Simulation summary

Mg4Pt2AlGe (P-6m2) by r2SCAN -> lightness (L*) 78, CIE a* 1, colour coordinate b* 6, chroma in the CIE L*a*b* colour space 6
CaPd3Al (Cm) by r2SCAN -> lightness (L*) 78, CIE a* 1, colour coordinate b* 4, chroma in the CIE L*a*b* colour space 4
HfCo6Ge6 (P6/mmm) by r2SCAN -> lightness (L*) 74, CIE a* -1, colour coordinate b* 0.00, chroma in the CIE L*a*b* colour space 1
RuRh (P-3m1) by r2SCAN -> lightness (L*) 88, CIE a* -1, colour coordinate b* -1, chroma in the CIE L*a*b* colour space 1
Sr3Pt8Ag (R3m) by r2SCAN -> lightness (L*) 81, CIE a* 1, colour coordinate b* 7, chroma in the CIE L*a*b* colour space 7
Ca3Pt4Si4 (Immm) by r2SCAN -> lightness (L*) 79, CIE a* -1, colour coordinate b* 4, chroma in the CIE L*a*b* colour space 5
MnCrS4 (P2/m) by r2SCAN+rVV10 -> lightness (L*) 66, CIE a* 0.00, colour coordinate b* -3, chroma in the CIE L*a*b* colour space 3
Nb5GaGe2 (I4/mcm) by r2SCAN -> lightness (L*) 78, CIE a* 0.00, colour coordinate b* 2, chroma in the CIE L*a*b* colour space 2